DFT results

We ran ωB97X-D3(BJ) on the reactant complex of the gas-phase reaction Hf(CH3O)(MeCp)2(CH3) + Si(O)(OSiH3)2 → Hf(OSi(OCH3)(OSiH3)2)(MeCp)2(CH3) (singlet; second reactant: a molecular model of a silanone, which is an Si=O; surface modeled: silica) and found that its hafnium–oxygen distance for the bond that the reaction cleaves is 2.33 Å, its Hf–O Mayer BO (bond cleaved in the reaction) is 0.28, its Hf–O distance (bond formed in the reaction) is 4.10 Å, its Hf-O Mayer bond order (bond formed by the reaction) is 0.00, its Si–O distance (bond formed in the reaction) is 1.70 Å and its Si-O Mayer bond order (bond formed by the reaction) is 0.85.